Q: What does r2SCAN give for zinc-blende nickel mononitride?
A: The largest atom-resolved magnetic moment is 0.42 μB, the saturation magnetisation μ_0M_s is 0.00 T, the absolute value of the spin polarization at E_F is 0.00 % and the energy gain of the FM state over the most stable alternative spin configuration is -4.4 meV per magnetic atom.

Q: What does r2SCAN give for Be2Al6O11 (P-1)?
A: The computed band gap is 6.81 eV.